Relaxed structures from a DFT study of these cases:
- Mo(CO)6 adsorbed on a full inhibitor layer of ethanol (bound by EtOH → C2H5O* + ½ H2; 6.7 per nm²) on bare TiN(100)
- the reaction Mo(CO)6 → Mo(CO)5* + CO* at a full inhibitor layer of ethanol (bound by EtOH → C2H5O* + ½ H2; 6.7 per nm²) on bare TiN(100)
- the reaction [C2H5O]* + Mo(CO)6 → [C2H5O]Mo(CO)5* + CO at a full inhibitor layer of ethanol (bound by EtOH → C2H5O* + ½ H2; 6.7 per nm²) on bare TiN(100)
- Mo(CO)6 adsorbed on a full inhibitor layer of ethanol (bound by EtOH → C2H5O* + ½ H2; 6.7 per nm²), less one molecule per cell, on bare TiN(100)
- the reaction Mo(CO)6 → Mo(CO)5* + CO* at a full inhibitor layer of ethanol (bound by EtOH → C2H5O* + ½ H2; 6.7 per nm²), less one molecule per cell, on bare TiN(100)

They can include metastable forms and reference structures, such as a clean host or a free molecule. Learned potentials proposed many of the starting structures, and made any amorphous part.

A slab (C28H55MoN80O17Ti80), relaxed in r2SCAN+rVV10 with the first 80 atoms held:
261
Lattice="13.3585 0 0 0 13.3585 0 0 0 30" pbc="T T F"
N 0 0 6
N 6.679 0 6
Ti 4.676 0.668 6
Ti 11.355 0.668 6
N 2.672 1.336 6
N 9.351 1.336 6
Ti 0.668 2.004 6
Ti 7.347 2.004 6
N 5.343 2.672 6
N 12.023 2.672 6
Ti 3.34 3.34 6
Ti 10.019 3.34 6
N 1.336 4.008 6
N 8.015 4.008 6
Ti 6.011 4.676 6
Ti 12.691 4.676 6
N 4.008 5.343 6
N 10.687 5.343 6
Ti 2.004 6.011 6
Ti 8.683 6.011 6
N 0 6.679 6
N 6.679 6.679 6
Ti 4.676 7.347 6
Ti 11.355 7.347 6
N 2.672 8.015 6
N 9.351 8.015 6
Ti 0.668 8.683 6
Ti 7.347 8.683 6
N 5.343 9.351 6
N 12.023 9.351 6
Ti 3.34 10.019 6
Ti 10.019 10.019 6
N 1.336 10.687 6
N 8.015 10.687 6
Ti 6.011 11.355 6
Ti 12.691 11.355 6
N 4.008 12.023 6
N 10.687 12.023 6
Ti 2.004 12.691 6
Ti 8.683 12.691 6
Ti 0 0 8.112
Ti 6.679 0 8.112
N 4.676 0.668 8.112
N 11.355 0.668 8.112
Ti 2.672 1.336 8.112
Ti 9.351 1.336 8.112
N 0.668 2.004 8.112
N 7.347 2.004 8.112
Ti 5.343 2.672 8.112
Ti 12.023 2.672 8.112
N 3.34 3.34 8.112
N 10.019 3.34 8.112
Ti 1.336 4.008 8.112
Ti 8.015 4.008 8.112
N 6.011 4.676 8.112
N 12.691 4.676 8.112
Ti 4.008 5.343 8.112
Ti 10.687 5.343 8.112
N 2.004 6.011 8.112
N 8.683 6.011 8.112
Ti 0 6.679 8.112
Ti 6.679 6.679 8.112
N 4.676 7.347 8.112
N 11.355 7.347 8.112
Ti 2.672 8.015 8.112
Ti 9.351 8.015 8.112
N 0.668 8.683 8.112
N 7.347 8.683 8.112
Ti 5.343 9.351 8.112
Ti 12.023 9.351 8.112
N 3.34 10.019 8.112
N 10.019 10.019 8.112
Ti 1.336 10.687 8.112
Ti 8.015 10.687 8.112
N 6.011 11.355 8.112
N 12.691 11.355 8.112
Ti 4.008 12.023 8.112
Ti 10.687 12.023 8.112
N 2.004 12.691 8.112
N 8.683 12.691 8.112
Ti 4.668 0.633 10.227
Ti 11.39 0.699 10.244
N 9.353 1.332 10.244
Ti 7.345 2.008 10.223
N 5.342 2.672 10.246
Ti 3.336 3.331 10.227
Ti 10.022 3.367 10.223
N 1.332 4.016 10.241
Ti 12.654 4.64 10.215
Ti 6.018 4.713 10.22
Ti 2.045 6.044 10.215
Ti 8.678 5.978 10.224
N 0.004 6.669 10.236
Ti 4.665 7.321 10.222
Ti 11.352 7.355 10.219
N 9.347 8.006 10.235
Ti 0.665 8.688 10.221
Ti 7.346 8.684 10.222
N 12.022 9.349 10.246
N 5.342 9.352 10.246
Ti 3.335 10.015 10.227
Ti 10.024 10.02 10.217
N 1.34 10.701 10.24
Ti 12.693 11.345 10.241
Ti 6.018 11.384 10.223
N 10.684 12.034 10.239
Ti 2.015 12.731 10.245
Ti 8.643 12.658 10.21
N 0.004 13.348 10.211
N 6.674 0.005 10.263
N 2.674 1.342 10.264
Ti 0.666 1.978 10.25
N 12.022 2.669 10.268
N 8.013 4.002 10.258
N 4.01 5.337 10.265
N 10.684 5.349 10.264
N 6.682 6.686 10.262
N 2.673 8.024 10.257
N 8.012 10.678 10.256
N 4.006 12.017 10.267
Ti 9.358 1.334 12.214
Ti 5.343 2.668 12.212
Ti 1.332 3.992 12.218
Ti 13.355 6.701 12.204
Ti 9.362 8.028 12.215
Ti 5.34 9.35 12.215
Ti 1.328 10.673 12.224
Ti 10.681 11.996 12.217
Ti 13.341 0.025 12.303
N 4.672 0.682 12.319
N 11.315 0.669 12.332
N 0.676 2.026 12.318
N 7.346 2.001 12.296
N 3.338 3.336 12.306
N 10.021 3.329 12.307
N 6.019 4.666 12.304
N 12.7 4.683 12.312
N 1.989 6.012 12.324
N 8.681 6.02 12.296
N 4.671 7.365 12.303
N 11.362 7.361 12.302
N 0.663 8.682 12.308
N 7.349 8.692 12.306
N 3.335 10.007 12.317
N 10.032 10.011 12.308
N 6.016 11.334 12.31
N 12.684 11.334 12.316
N 2.007 12.693 12.328
N 8.692 12.69 12.312
Ti 10.703 5.344 12.546
Ti 2.677 1.353 12.642
Ti 12.018 2.681 12.613
Ti 8.006 4.007 12.569
Ti 3.998 5.35 12.552
Ti 6.698 6.679 12.557
Ti 2.672 8.022 12.588
Ti 12.02 9.354 12.587
Ti 8.009 10.665 12.571
Ti 3.986 12.029 12.563
Ti 6.699 13.351 12.568
O 6.695 0.089 14.366
O 2.652 1.413 14.434
O 12.068 2.692 14.405
O 8.048 3.895 14.361
O 4.069 5.212 14.353
O 10.686 5.548 14.355
O 6.681 6.845 14.357
O 2.567 7.963 14.402
O 12.169 9.425 14.405
O 8.196 10.693 14.375
O 3.982 11.871 14.372
C 12.867 13.257 14.412
H 10.145 7.5 14.729
H 6.28 8.802 14.801
H 0.146 10.927 14.834
H 10.11 11.311 14.803
H 0.025 4.962 14.935
H 4.228 9.922 14.94
H 1.167 3.584 15.026
H 4.321 3.329 15.097
H 5.782 4.36 15.07
H 0.719 9.294 15.134
H 8.492 2.074 15.183
H 9.781 3.286 15.241
H 2.184 6.135 15.214
C 10.068 6.492 15.19
H 0.801 7.248 15.171
C 6.141 7.797 15.234
C 13.199 9.94 15.217
C 9.083 11.391 15.214
H 8.798 12.448 15.221
H 4.966 0.557 15.315
H 6.177 1.853 15.258
C 4.702 4.349 15.266
H 9.003 6.246 15.272
H 5.062 7.612 15.326
C 4.474 10.935 15.296
H 5.569 11.028 15.341
C 6.036 0.77 15.401
C 8.702 3.141 15.353
C 1.89 7.179 15.353
O 12.402 13.114 15.441
C 0.323 4.089 15.516
C 2.169 0.968 15.676
H 1.094 1.165 15.716
C 12.498 3.153 15.652
H 2.317 13.242 15.734
H 11.667 3.677 16.138
H 12.745 2.287 16.28
H 11.803 6.78 16.432
H 0.661 4.428 16.499
C 10.743 6.537 16.545
H 7.878 8.049 16.481
C 6.833 7.757 16.582
H 9.469 9.801 16.621
C 9.073 10.818 16.614
H 2.769 11.02 16.614
O 10.121 0.808 16.661
C 8.239 3.558 16.735
C 4.426 4.774 16.694
C 12.754 10.067 16.657
H 11.916 10.76 16.744
C 3.854 11.137 16.664
C 6.576 0.351 16.755
H 7.64 0.576 16.836
H 3.911 1.549 16.829
C 2.829 1.674 16.842
H 2.607 2.74 16.822
C 2.205 7.636 16.763
H 7.178 3.343 16.876
H 8.39 4.629 16.876
H 3.353 4.81 16.893
H 4.841 5.763 16.885
H 1.905 8.672 16.921
H 6.439 12.637 16.903
H 6.793 6.753 17.008
H 3.277 7.557 16.953
H 12.442 9.095 17.046
H 8.056 10.801 17.008
H 10.662 5.572 17.051
H 4.073 12.133 17.053
H 10.282 7.297 17.18
H 6.352 8.452 17.276
H 0.213 10.444 17.274
H 9.687 11.432 17.275
H 4.878 4.07 17.396
H 4.244 10.398 17.369
H 8.8 3.023 17.503
H 1.681 7.01 17.489
H 6.053 0.878 17.556
C 10.628 0.814 17.703
H 2.449 1.261 17.777
O 0.691 12.825 18.213
C 13.127 13.322 18.686
O 12.668 3.727 18.864
C 12.237 2.687 19.097
Mo 11.444 0.836 19.435
C 10.703 12.335 19.873
O 10.274 11.292 20.079
C 9.742 1.696 20.185
O 8.761 2.176 20.536

A slab (C22H55N80O11Ti80), relaxed in r2SCAN+rVV10 with the first 80 atoms held:
248
Lattice="13.3585 0 0 0 13.3585 0 0 0 25" pbc="T T F"
N 0 0 6
N 6.679 0 6
Ti 4.676 0.668 6
Ti 11.355 0.668 6
N 2.672 1.336 6
N 9.351 1.336 6
Ti 0.668 2.004 6
Ti 7.347 2.004 6
N 5.343 2.672 6
N 12.023 2.672 6
Ti 3.34 3.34 6
Ti 10.019 3.34 6
N 1.336 4.008 6
N 8.015 4.008 6
Ti 6.011 4.676 6
Ti 12.691 4.676 6
N 4.008 5.343 6
N 10.687 5.343 6
Ti 2.004 6.011 6
Ti 8.683 6.011 6
N 0 6.679 6
N 6.679 6.679 6
Ti 4.676 7.347 6
Ti 11.355 7.347 6
N 2.672 8.015 6
N 9.351 8.015 6
Ti 0.668 8.683 6
Ti 7.347 8.683 6
N 5.343 9.351 6
N 12.023 9.351 6
Ti 3.34 10.019 6
Ti 10.019 10.019 6
N 1.336 10.687 6
N 8.015 10.687 6
Ti 6.011 11.355 6
Ti 12.691 11.355 6
N 4.008 12.023 6
N 10.687 12.023 6
Ti 2.004 12.691 6
Ti 8.683 12.691 6
Ti 0 0 8.112
Ti 6.679 0 8.112
N 4.676 0.668 8.112
N 11.355 0.668 8.112
Ti 2.672 1.336 8.112
Ti 9.351 1.336 8.112
N 0.668 2.004 8.112
N 7.347 2.004 8.112
Ti 5.343 2.672 8.112
Ti 12.023 2.672 8.112
N 3.34 3.34 8.112
N 10.019 3.34 8.112
Ti 1.336 4.008 8.112
Ti 8.015 4.008 8.112
N 6.011 4.676 8.112
N 12.691 4.676 8.112
Ti 4.008 5.343 8.112
Ti 10.687 5.343 8.112
N 2.004 6.011 8.112
N 8.683 6.011 8.112
Ti 0 6.679 8.112
Ti 6.679 6.679 8.112
N 4.676 7.347 8.112
N 11.355 7.347 8.112
Ti 2.672 8.015 8.112
Ti 9.351 8.015 8.112
N 0.668 8.683 8.112
N 7.347 8.683 8.112
Ti 5.343 9.351 8.112
Ti 12.023 9.351 8.112
N 3.34 10.019 8.112
N 10.019 10.019 8.112
Ti 1.336 10.687 8.112
Ti 8.015 10.687 8.112
N 6.011 11.355 8.112
N 12.691 11.355 8.112
Ti 4.008 12.023 8.112
Ti 10.687 12.023 8.112
N 2.004 12.691 8.112
N 8.683 12.691 8.112
Ti 4.675 0.64 10.223
Ti 11.363 0.71 10.216
N 9.349 1.332 10.242
Ti 0.67 2.005 10.222
Ti 7.351 2.007 10.229
N 5.345 2.673 10.246
Ti 3.34 3.333 10.226
Ti 10.024 3.366 10.225
N 1.333 4.02 10.239
Ti 12.652 4.64 10.217
Ti 6.017 4.711 10.222
Ti 2.042 6.039 10.219
Ti 8.677 5.979 10.228
N 0.003 6.667 10.237
Ti 4.667 7.319 10.222
Ti 11.353 7.362 10.222
N 9.346 8.005 10.236
Ti 0.668 8.684 10.219
Ti 7.348 8.682 10.225
N 5.343 9.351 10.246
Ti 3.336 10.01 10.222
Ti 10.019 10.018 10.221
N 1.339 10.699 10.231
Ti 12.681 11.315 10.216
Ti 6.015 11.385 10.222
N 10.683 12.033 10.236
Ti 2.041 12.722 10.212
Ti 8.644 12.657 10.211
N 0.003 13.348 10.235
N 6.677 0.006 10.266
N 2.677 1.343 10.259
N 12.02 2.67 10.264
N 8.013 4.002 10.263
N 4.01 5.337 10.267
N 10.684 5.352 10.267
N 6.682 6.685 10.264
N 2.674 8.021 10.257
N 12.021 9.346 10.254
N 8.011 10.678 10.259
N 4.01 12.016 10.266
Ti 13.351 0.017 12.208
Ti 9.358 1.332 12.214
Ti 5.342 2.669 12.215
Ti 1.33 3.993 12.217
Ti 13.355 6.702 12.206
Ti 9.361 8.028 12.219
Ti 5.341 9.35 12.213
Ti 1.329 10.679 12.209
Ti 10.693 12.005 12.208
N 4.672 0.682 12.317
N 11.349 0.651 12.343
N 0.664 2.003 12.299
N 7.349 1.998 12.301
N 3.334 3.331 12.313
N 10.026 3.325 12.31
N 6.018 4.665 12.31
N 12.701 4.678 12.316
N 1.988 6.015 12.328
N 8.68 6.018 12.302
N 4.67 7.363 12.312
N 11.365 7.366 12.311
N 0.661 8.687 12.305
N 7.347 8.691 12.311
N 3.334 10.01 12.305
N 10.031 10.017 12.312
N 6.017 11.337 12.308
N 12.693 11.367 12.337
N 1.987 12.691 12.319
N 8.698 12.692 12.323
Ti 10.708 5.336 12.534
Ti 3.991 5.353 12.549
Ti 3.992 12.029 12.541
Ti 2.669 1.342 12.566
Ti 12.024 2.66 12.605
Ti 8.007 4.006 12.566
Ti 6.696 6.679 12.569
Ti 2.671 8.03 12.575
Ti 12.025 9.355 12.581
Ti 8.01 10.671 12.566
Ti 6.695 13.354 12.57
O 6.67 0.098 14.378
O 2.528 1.304 14.387
O 12.084 2.641 14.404
O 8.062 3.865 14.37
O 4.024 5.187 14.364
O 10.695 5.535 14.354
O 6.679 6.807 14.368
O 2.558 8.022 14.394
O 12.155 9.455 14.412
O 8.155 10.675 14.378
O 4.002 11.86 14.355
H 10.134 7.492 14.685
H 4.383 3.219 14.8
H 4.356 9.895 14.814
H 0.034 4.923 14.896
H 0.656 0.774 15.034
H 1.186 3.551 15.021
H 0.712 9.909 15.005
H 10.06 11.153 14.967
H 12.921 11.262 15.006
H 8.531 2.013 15.113
H 9.835 3.22 15.136
H 5.72 4.357 15.142
H 1.994 6.213 15.141
H 0.727 7.47 15.137
H 6.418 8.688 15.118
H 1.903 12.859 15.111
H 6.226 1.904 15.224
C 4.631 4.224 15.186
C 10.079 6.493 15.17
C 13.024 10.189 15.233
C 4.554 10.903 15.218
C 1.718 0.572 15.267
H 4.932 0.687 15.273
C 8.761 3.079 15.297
H 9.018 6.239 15.278
C 1.803 7.277 15.314
H 5.036 7.572 15.295
C 6.131 7.649 15.346
H 5.643 11.048 15.258
C 9.013 11.28 15.304
H 8.789 12.354 15.342
C 6.015 0.834 15.377
C 0.336 4.062 15.493
C 12.516 3.122 15.642
H 11.685 3.655 16.123
H 12.777 2.267 16.281
H 11.837 6.824 16.36
H 0.669 4.425 16.469
C 10.782 6.584 16.51
H 2.855 10.852 16.54
C 4.131 4.325 16.614
H 9.137 9.593 16.638
C 3.936 11 16.598
C 2.01 0.944 16.708
C 8.376 3.456 16.715
H 3.05 4.181 16.653
C 6.636 7.273 16.726
C 2.168 7.643 16.738
C 12.733 9.946 16.7
C 8.844 10.644 16.67
C 6.491 0.41 16.754
H 7.709 7.45 16.809
H 7.558 0.606 16.875
H 3.062 0.757 16.934
H 1.807 2.001 16.888
H 7.31 3.297 16.886
H 8.596 4.51 16.896
H 6.446 6.217 16.925
H 3.227 7.447 16.913
H 1.977 8.699 16.934
H 11.707 10.234 16.934
H 6.32 12.702 16.903
H 4.365 5.302 17.038
H 10.713 5.636 17.047
H 12.86 8.893 16.953
H 7.8 10.702 16.983
H 4.124 11.98 17.039
H 10.337 7.366 17.129
H 4.601 3.557 17.233
H 4.352 10.235 17.258
H 0.052 10.535 17.324
H 1.399 0.347 17.389
H 8.935 2.855 17.436
H 1.585 7.048 17.445
H 9.457 11.157 17.415
H 5.951 0.959 17.53
H 6.133 7.87 17.491

A slab (C22H55N80O11Ti80), relaxed in r2SCAN+rVV10 with the first 80 atoms held:
248
Lattice="13.3585 0 0 0 13.3585 0 0 0 25" pbc="T T F"
N 0 0 6
N 6.679 0 6
Ti 4.676 0.668 6
Ti 11.355 0.668 6
N 2.672 1.336 6
N 9.351 1.336 6
Ti 0.668 2.004 6
Ti 7.347 2.004 6
N 5.343 2.672 6
N 12.023 2.672 6
Ti 3.34 3.34 6
Ti 10.019 3.34 6
N 1.336 4.008 6
N 8.015 4.008 6
Ti 6.011 4.676 6
Ti 12.691 4.676 6
N 4.008 5.343 6
N 10.687 5.343 6
Ti 2.004 6.011 6
Ti 8.683 6.011 6
N 0 6.679 6
N 6.679 6.679 6
Ti 4.676 7.347 6
Ti 11.355 7.347 6
N 2.672 8.015 6
N 9.351 8.015 6
Ti 0.668 8.683 6
Ti 7.347 8.683 6
N 5.343 9.351 6
N 12.023 9.351 6
Ti 3.34 10.019 6
Ti 10.019 10.019 6
N 1.336 10.687 6
N 8.015 10.687 6
Ti 6.011 11.355 6
Ti 12.691 11.355 6
N 4.008 12.023 6
N 10.687 12.023 6
Ti 2.004 12.691 6
Ti 8.683 12.691 6
Ti 0 0 8.112
Ti 6.679 0 8.112
N 4.676 0.668 8.112
N 11.355 0.668 8.112
Ti 2.672 1.336 8.112
Ti 9.351 1.336 8.112
N 0.668 2.004 8.112
N 7.347 2.004 8.112
Ti 5.343 2.672 8.112
Ti 12.023 2.672 8.112
N 3.34 3.34 8.112
N 10.019 3.34 8.112
Ti 1.336 4.008 8.112
Ti 8.015 4.008 8.112
N 6.011 4.676 8.112
N 12.691 4.676 8.112
Ti 4.008 5.343 8.112
Ti 10.687 5.343 8.112
N 2.004 6.011 8.112
N 8.683 6.011 8.112
Ti 0 6.679 8.112
Ti 6.679 6.679 8.112
N 4.676 7.347 8.112
N 11.355 7.347 8.112
Ti 2.672 8.015 8.112
Ti 9.351 8.015 8.112
N 0.668 8.683 8.112
N 7.347 8.683 8.112
Ti 5.343 9.351 8.112
Ti 12.023 9.351 8.112
N 3.34 10.019 8.112
N 10.019 10.019 8.112
Ti 1.336 10.687 8.112
Ti 8.015 10.687 8.112
N 6.011 11.355 8.112
N 12.691 11.355 8.112
Ti 4.008 12.023 8.112
Ti 10.687 12.023 8.112
N 2.004 12.691 8.112
N 8.683 12.691 8.112
Ti 4.676 0.64 10.223
Ti 11.361 0.711 10.216
N 9.348 1.334 10.243
Ti 0.668 2.004 10.223
Ti 7.349 2.01 10.229
N 5.345 2.673 10.246
Ti 3.34 3.33 10.224
Ti 10.02 3.368 10.227
N 1.333 4.02 10.237
Ti 12.652 4.639 10.216
Ti 6.021 4.708 10.228
Ti 2.044 6.04 10.216
Ti 8.675 5.975 10.233
N 0.004 6.667 10.235
Ti 4.673 7.318 10.224
Ti 11.355 7.365 10.218
N 9.346 8.005 10.236
Ti 0.67 8.685 10.216
Ti 7.348 8.683 10.231
N 5.344 9.35 10.245
Ti 3.338 10.005 10.221
Ti 10.013 10.022 10.223
N 1.34 10.699 10.228
Ti 12.68 11.317 10.214
Ti 6.021 11.384 10.224
N 10.681 12.035 10.235
Ti 2.038 12.723 10.211
Ti 8.641 12.662 10.209
N 0.001 13.349 10.234
N 6.675 0.007 10.264
N 2.675 1.342 10.258
N 12.017 2.67 10.264
N 8.013 4.002 10.266
N 4.012 5.336 10.269
N 10.684 5.353 10.268
N 6.683 6.684 10.268
N 2.676 8.019 10.257
N 12.02 9.349 10.254
N 8.011 10.68 10.261
N 4.01 12.015 10.267
Ti 13.348 0.016 12.207
Ti 9.353 1.334 12.215
Ti 5.34 2.669 12.217
Ti 1.326 3.991 12.212
Ti 0.001 6.703 12.203
Ti 9.362 8.032 12.214
Ti 5.344 9.347 12.217
Ti 1.329 10.678 12.205
Ti 10.688 12.007 12.207
N 4.667 0.679 12.319
N 11.346 0.651 12.341
N 0.658 2.003 12.303
N 7.346 2.001 12.302
N 3.33 3.327 12.31
N 10.024 3.33 12.316
N 6.021 4.66 12.309
N 12.705 4.674 12.315
N 1.991 6.013 12.322
N 8.685 6.017 12.312
N 4.674 7.36 12.32
N 11.37 7.375 12.294
N 0.664 8.687 12.302
N 7.35 8.685 12.311
N 3.33 10.004 12.297
N 10.026 10.019 12.32
N 6.021 11.338 12.306
N 12.692 11.37 12.332
N 1.985 12.689 12.314
N 8.692 12.697 12.323
Ti 10.716 5.346 12.516
Ti 3.99 5.351 12.538
Ti 3.988 12.027 12.52
Ti 2.667 1.34 12.565
Ti 12.015 2.66 12.614
Ti 8.015 3.99 12.617
Ti 6.698 6.676 12.584
Ti 2.67 8.028 12.571
Ti 12.032 9.361 12.564
Ti 8.008 10.685 12.59
Ti 6.69 13.356 12.584
O 10.794 5.61 14.335
O 3.995 11.802 14.338
O 6.62 0.088 14.382
O 2.51 1.277 14.387
O 12.034 2.626 14.413
O 8.062 3.895 14.407
O 4.028 5.156 14.357
O 6.673 6.783 14.389
O 2.526 7.985 14.396
O 12.17 9.466 14.398
O 8.103 10.587 14.393
H 4.43 9.81 14.592
H 4.428 3.175 14.694
H 10.499 7.61 14.653
H 0.633 0.72 14.998
H 1.126 3.526 15.041
H 13.308 4.883 15.013
H 1.915 6.138 15.005
H 0.657 7.403 15.018
H 13.041 11.238 14.952
H 1.881 12.803 15.034
H 4.807 0.657 15.136
C 4.635 4.165 15.142
H 5.723 4.322 15.141
H 9.157 6.541 15.137
C 10.251 6.639 15.116
H 0.727 9.806 15.053
C 4.54 10.778 15.12
C 1.695 0.508 15.231
C 1.723 7.192 15.233
H 9.85 9.892 15.204
C 13.057 10.17 15.226
H 6.138 1.813 15.346
H 9.856 3.91 15.347
H 4.949 7.328 15.332
H 6.231 8.557 15.303
H 8.466 8.793 15.304
H 5.614 10.964 15.258
C 5.873 0.747 15.373
C 6.032 7.481 15.423
C 8.767 9.849 15.385
C 8.799 3.818 15.599
C 0.279 3.998 15.559
H 8.668 1.665 15.705
C 12.479 3.029 15.673
H 12.764 2.137 16.248
H 11.65 3.511 16.208
H 8.525 4.68 16.222
H 2.756 10.44 16.26
C 8.543 2.535 16.357
C 3.809 10.66 16.442
H 3.01 3.969 16.544
H 0.626 4.31 16.548
C 10.828 6.626 16.518
H 11.916 6.714 16.478
C 4.083 4.165 16.554
C 6.161 0.176 16.747
C 1.977 0.817 16.688
C 2.012 7.455 16.697
C 12.687 10.012 16.688
H 7.536 2.509 16.773
C 6.535 7.019 16.777
C 8.433 10.379 16.766
H 8.714 11.431 16.848
H 5.875 12.485 16.796
H 3.025 0.609 16.913
H 1.78 1.866 16.914
H 6.393 5.942 16.89
H 7.599 7.236 16.895
H 3.065 7.259 16.908
H 11.684 10.403 16.87
H 7.222 0.246 16.987
H 4.253 5.13 17.036
H 10.573 5.7 17.039
H 1.792 8.486 16.97
H 12.706 8.961 16.979
H 4.228 9.85 17.044
H 7.363 10.295 16.967
H 3.877 11.591 17.008
H 4.57 3.389 17.15
H 10.436 7.468 17.096
H 9.254 2.453 17.183
H 1.354 0.196 17.337
H 1.407 6.793 17.323
H 0.033 10.56 17.319
H 5.598 0.724 17.507
H 8.973 9.812 17.53
H 5.992 7.527 17.579
